First-principles data

formula, symmetry, system, functional, result
UCuAs2, "P4/nmm, #129", "Ag replacing Cu, 1 in every 8 substituted", BEEF-vdW, electronic DOS in a window of about ±0.4 eV centered on the Fermi energy 1.190 states/eV per atom; spin polarisation near the Fermi level 80.52 %; net spin magnetic moment per cell 18.98 μ_B; largest single-site spin moment (m_max) 2.277 μ_B
RaAg2SiSe4, "I222, #23", -, DFT (PBEsol), directionally averaged hole effective mass (harmonic mean) 0.321 m₀; Voigt–Reuss–Hill shear modulus 13.44 GPa; aggregate Young's modulus Y (VRH) 35.96 GPa; Poisson's ratio (Hill) 0.338; aggregate compressional wave velocity VP 2.970 km/s